tetragonal BaSr₂Sc₂O₆ (barium strontium scandium oxide) (space group No. 139) was studied in SCAN+rVV10, where its electron effective mass equals 1.05 m_e.
Within PBE0, hexagonal cadmium sulphide (CdS) (space group No. 186) is found to have a computed band gap of 2.9 eV. As measured, CdS (zincblende, F-43m) has a band gap of 2.4 eV (300 K, direct).
Sb2Se2Te (space group R-3m) (+2% uniaxial strain along [0001], other dimensions held) was studied in r2SCAN+D4, where its energy relative to the unstrained cell equals 0.979 meV/atom and its uniaxial stress, positive in tension equals 0.571 GPa.
Within HSE06+D3, monoclinic C₁₆H₈Br₂As₂O₂ (space group No. 14) (remark: doubtful: the cells may differ in a second way, such as a distortion that only some of them made, so their differences needn't come from the stated change; without LO-TO splitting) is found to have a highest zone-center phonon of 3735 cm-1.
rhombohedral ZrMo₃Se₈ (zirconium molybdenum selenide) (space group No. 166) was studied in SevenNet-l3i5 (machine-learned potential) (remark: doubtful: it includes the strain energy of another functional's geometry), where its formation energy equals -0.7 eV/atom.
Zr3RuZn2 (space group I4/mmm) (I4/mmm order with 67% unlike pairs) was studied in PBEsol, where its longitudinal speed of sound in a polycrystal equals 4.928 km/s, its transverse speed of sound in a polycrystal equals 2.254 km/s and its elastic Debye temperature equals 290.8 K.
Within HSE06, hexagonal intermetallic BaCo₃Cu₂ (space group No. 191) is found to have an elastic constant C13 of 35.47 GPa, an elastic constant C33 of 132.7 GPa, an elastic constant C44 of 26.76 GPa, a largest spin moment on one atom of 1.908 μB, a Poisson's ratio (Hill average) of 0.303 and a longitudinal speed of sound in a polycrystal of 3.828 km/s.
Within r2SCAN-L, hexagonal intermetallic Fe₂Ni₇ (space group No. 189) (+2.4% biaxial strain in the (10-10) plane) is found to have a density of states within about 0.2 eV of the Fermi level of 0.903 states/eV per atom, a spin polarisation near the Fermi level of -66.25 % and a largest spin moment on one atom of 2.817 μB.
tetragonal Hf₂IrSi₂ (hafnium iridium silicide) (space group No. 127) (+4.5% shear strain between [100] and [001]) was studied in PBEsol, where its computed band gap equals 0.0 eV.
trigonal TaCr₃Al₂C₂ (tantalum chromium aluminum carbide) (space group No. 156) was studied in r2SCAN+rVV10, where its formation energy equals -0.2 eV/atom.
Within vdW-DF, cubic LaAg₃O₄ (lanthanum silver oxide) (space group No. 223) is found to have a volume of 15 Å³/atom.
Within r²SCAN, rhombohedral Al₆C₃N₂ (space group No. 166) is found to have a formation energy of -0.7 eV/atom.
monoclinic HfZrPtS₃Se₃ (space group No. 8) was studied in r2SCAN+D3(BJ), where its mean distance from the Pt site to its 6 nearest neighbours equals 2.488 Å.
hexagonal copper(I) cyanide (CuCN) (space group No. 183) (on the lattice of AuCN) was studied in HSE06+D3 (remark: doubtful: two programs disagree under rev-vdW-DF2), where its computed smallest direct gap equals 3.538 eV.
Within HSE06, rhombohedral AgNi₂IO₆ (space group No. 146) (-2% biaxial strain in the (0001) plane) (remark: not the ground state) is found to have a computed band gap of 2.1 eV.
ZrMo2Se8 (space group P-3m1) was studied in rev-vdW-DF2, where its computed smallest direct gap equals 0.292 eV.